Simulation summary

orthorhombic Zn3Cu8Y3 in Immm / r2SCAN / permittivity at 633 nm (ε1) -12 / permittivity at 633 nm (ε2) 14
cubic Sb5Se8 in F-43m / r2SCAN+rVV10 / permittivity at 633 nm (ε1) 13 / permittivity at 633 nm (ε2) 7.8
orthorhombic IrNiSr2Ge2 in Ibam / r2SCAN+rVV10 / permittivity at 633 nm (ε1) -2.7 / permittivity at 633 nm (ε2) 12
tetragonal Ta3As in I-4 / r2SCAN / permittivity at 633 nm (ε1) 2.6 / permittivity at 633 nm (ε2) 25
monoclinic Ag2Sr2Ge in C2/c / r2SCAN / permittivity at 633 nm (ε1) -3.6 / permittivity at 633 nm (ε2) 18
Y2Ni2SiC in Immm / r2SCAN / permittivity at 633 nm (ε1) 6.2 / permittivity at 633 nm (ε2) 11
tetragonal Pt9Nb2Sc in P4/mmm / r2SCAN / permittivity at 633 nm (ε1) 21 / permittivity at 633 nm (ε2) 35
tetragonal Ir3RhCa2P4 in P-4m2 / r2SCAN / permittivity at 633 nm (ε1) -4.7 / permittivity at 633 nm (ε2) 15
tetragonal Rh4TiHfMg2 in P4/mmm / r2SCAN / permittivity at 633 nm (ε1) -2.9 / permittivity at 633 nm (ε2) 11
LaMgZn17 in R3m / r2SCAN / permittivity at 633 nm (ε1) -18 / permittivity at 633 nm (ε2) 40
CaLa5P6 in C2/m / r2SCAN+rVV10 / permittivity at 633 nm (ε1) 5.5 / permittivity at 633 nm (ε2) 6.3
monoclinic Bi4ScY2Ca in P2/m / r2SCAN+rVV10 / permittivity at 633 nm (ε1) 4.9 / permittivity at 633 nm (ε2) 11